Calculations on K4TlPu3O12 (I4/m, no. 87) with r²SCAN+U yield a mean Bader atomic volume of potassium of 19.1 Å3, a mean Bader atomic volume of thallium of 23.9 Å3, a mean Bader atomic volume of plutonium of 13.9 Å3 and a mean Bader atomic volume of oxygen of 15.4 Å3.
Calculations on Ca2ScSe3 (Fddd, no. 70) with DFT-r2SCAN yield a mean Bader atomic volume of calcium of 13.6 Å3, a mean Bader atomic volume of scandium of 12.0 Å3 and a mean Bader atomic volume of selenium of 34.5 Å3.
Calculations on GdMn3V4O12 (R-3) with r²SCAN+U yield a mean Bader atomic volume of gadolinium of 13.7 Å3, a mean Bader atomic volume of manganese of 9.3 Å3, a mean Bader atomic volume of vanadium of 7.4 Å3 and a mean Bader atomic volume of oxygen of 11.3 Å3.
With DFT-r2SCAN, we obtain for Cu5Au4 (I4/mmm, no. 139) a mean Bader atomic volume of copper of 11.3 Å3 and a mean Bader atomic volume of gold of 18.0 Å3.
With r²SCAN+rVV10, we obtain for Pb5H2Cl12 (P-1, no. 2) a mean Bader atomic volume of lead of 24.1 Å3, a mean Bader atomic volume of hydrogen of 3.2 Å3 and a mean Bader atomic volume of chlorine of 30.6 Å3.
With DFT-r2SCAN, we obtain for Mn2TiSe4 (Cm, no. 8) a mean Bader atomic volume of manganese of 11.9 Å3, a mean Bader atomic volume of titanium of 10.0 Å3 and a mean Bader atomic volume of selenium of 28.5 Å3.
Calculations on Sc2H4S (R-3m) with DFT-r2SCAN yield a mean Bader atomic volume of scandium of 9.5 Å3, a mean Bader atomic volume of hydrogen of 6.6 Å3 and a mean Bader atomic volume of sulfur of 21.6 Å3.
With DFT-r2SCAN, we obtain for TaFeZn (R-3m) a mean Bader atomic volume of tantalum of 16.0 Å3, a mean Bader atomic volume of iron of 12.7 Å3 and a mean Bader atomic volume of zinc of 13.0 Å3.
Calculations on Ag11In9 (P2/m) with DFT-r2SCAN yield a mean Bader atomic volume of silver of 19.5 Å3 and a mean Bader atomic volume of indium of 22.2 Å3.
Calculations on C7H4Cl2O (P21/c) with r²SCAN+rVV10 yield a mean Bader atomic volume of carbon of 9.5 Å3, a mean Bader atomic volume of hydrogen of 5.9 Å3, a mean Bader atomic volume of oxygen of 16.9 Å3 and a mean Bader atomic volume of chlorine of 28.0 Å3.
With r²SCAN+rVV10, we obtain for HgSnAs2 (I-42d, no. 122) a mean Bader atomic volume of mercury of 28.2 Å3, a mean Bader atomic volume of tin of 25.5 Å3 and a mean Bader atomic volume of arsenic of 29.4 Å3.
Calculations on Ti6Mo5Ni (Cmmm, no. 65) with DFT-r2SCAN yield a mean Bader atomic volume of titanium of 10.4 Å3, a mean Bader atomic volume of molybdenum of 20.6 Å3 and a mean Bader atomic volume of nickel of 17.7 Å3.
Calculations on AgInSiSe4 (I-4, no. 82) with r²SCAN+rVV10 yield a mean Bader atomic volume of silver of 23.1 Å3, a mean Bader atomic volume of indium of 20.9 Å3, a mean Bader atomic volume of silicon of 8.7 Å3 and a mean Bader atomic volume of selenium of 33.8 Å3.
With DFT-r2SCAN, we obtain for SrCu2TiS4 (I222, no. 23) a mean Bader atomic volume of strontium of 19.5 Å3, a mean Bader atomic volume of copper of 15.0 Å3, a mean Bader atomic volume of titanium of 9.9 Å3 and a mean Bader atomic volume of sulfur of 27.6 Å3.
Calculations on KLiSn2Cl6 (P1) with r²SCAN+rVV10 yield a mean Bader atomic volume of potassium of 21.4 Å3, a mean Bader atomic volume of lithium of 3.8 Å3, a mean Bader atomic volume of tin of 27.7 Å3 and a mean Bader atomic volume of chlorine of 33.6 Å3.
Calculations on ordered Zr2Sn0.5Ge0.5C (P-6m2, no. 187) with DFT-r2SCAN yield a mean Bader atomic volume of zirconium of 13.9 Å3, a mean Bader atomic volume of tin of 28.7 Å3, a mean Bader atomic volume of germanium of 24.6 Å3 and a mean Bader atomic volume of carbon of 14.9 Å3.
Calculations on ScMgCoPt (F-43m) with DFT-r2SCAN yield a mean Bader atomic volume of scandium of 10.1 Å3, a mean Bader atomic volume of magnesium of 5.4 Å3, a mean Bader atomic volume of cobalt of 18.6 Å3 and a mean Bader atomic volume of platinum of 29.4 Å3.
With DFT-r2SCAN, we obtain for Ca3Al2Si4 (C2/m) a mean Bader atomic volume of calcium of 14.4 Å3, a mean Bader atomic volume of aluminum of 9.0 Å3 and a mean Bader atomic volume of silicon of 32.7 Å3.
With DFT-r2SCAN, we obtain for TiCuGa2 (P4/mmm, no. 123) a mean Bader atomic volume of titanium of 10.5 Å3, a mean Bader atomic volume of copper of 14.3 Å3 and a mean Bader atomic volume of gallium of 16.1 Å3.
Calculations on MgTiZn2 (Fm-3m) with DFT-r2SCAN yield a mean Bader atomic volume of magnesium of 5.6 Å3, a mean Bader atomic volume of titanium of 12.8 Å3 and a mean Bader atomic volume of zinc of 22.5 Å3.
Calculations on Ti2NbMo (F-43m, no. 216) with DFT-r2SCAN yield a mean Bader atomic volume of titanium of 12.1 Å3, a mean Bader atomic volume of niobium of 19.2 Å3 and a mean Bader atomic volume of molybdenum of 24.0 Å3.
With r²SCAN+rVV10, we obtain for AgPb5Br12 (C2/m, no. 12) a mean Bader atomic volume of silver of 18.5 Å3, a mean Bader atomic volume of lead of 25.5 Å3 and a mean Bader atomic volume of bromine of 38.2 Å3.
Calculations on Ti5NbSn3 (P63/mcm) with DFT-r2SCAN yield a mean Bader atomic volume of titanium of 13.2 Å3, a mean Bader atomic volume of niobium of 18.7 Å3 and a mean Bader atomic volume of tin of 26.7 Å3.
With r²SCAN+rVV10, we obtain for BaYPdSe3 (P2_1/m, no. 11) a mean Bader atomic volume of barium of 27.0 Å3, a mean Bader atomic volume of yttrium of 15.2 Å3, a mean Bader atomic volume of palladium of 19.2 Å3 and a mean Bader atomic volume of selenium of 33.7 Å3.
Calculations on ordered LiTlSe1.5S0.5 (C2, no. 5) with r²SCAN+rVV10 yield a mean Bader atomic volume of lithium of 3.7 Å3, a mean Bader atomic volume of thallium of 25.7 Å3, a mean Bader atomic volume of selenium of 37.8 Å3 and a mean Bader atomic volume of sulfur of 34.5 Å3.
Calculations on Pu2F5 (Ibam, no. 72) with r²SCAN+U yield a mean Bader atomic volume of plutonium of 18.3 Å3 and a mean Bader atomic volume of fluorine of 11.9 Å3.
Calculations on NbNi9Ga2 (P4/mmm) with DFT-r2SCAN yield a mean Bader atomic volume of niobium of 11.9 Å3, a mean Bader atomic volume of nickel of 11.4 Å3 and a mean Bader atomic volume of gallium of 11.1 Å3.
Calculations on ZrMo2Al4 (I4/mmm, no. 139) with DFT-r2SCAN yield a mean Bader atomic volume of zirconium of 16.1 Å3, a mean Bader atomic volume of molybdenum of 21.8 Å3 and a mean Bader atomic volume of aluminum of 13.8 Å3.
With DFT-r2SCAN, we obtain for NiZnGa (Pmmm, no. 47) a mean Bader atomic volume of nickel of 13.0 Å3, a mean Bader atomic volume of zinc of 15.2 Å3 and a mean Bader atomic volume of gallium of 16.0 Å3.
With DFT-r2SCAN, we obtain for LaYPd2 (P21/m) a mean Bader atomic volume of lanthanum of 23.3 Å3, a mean Bader atomic volume of yttrium of 16.4 Å3 and a mean Bader atomic volume of palladium of 27.9 Å3.
Calculations on Sc(NO3)3 (P2_1/c, no. 14) with r²SCAN+rVV10 yield a mean Bader atomic volume of scandium of 8.5 Å3, a mean Bader atomic volume of nitrogen of 5.5 Å3 and a mean Bader atomic volume of oxygen of 13.3 Å3.
With DFT-r2SCAN, we obtain for Y2Si2O7 (P21/m) a mean Bader atomic volume of yttrium of 12.4 Å3, a mean Bader atomic volume of silicon of 2.9 Å3 and a mean Bader atomic volume of oxygen of 15.8 Å3.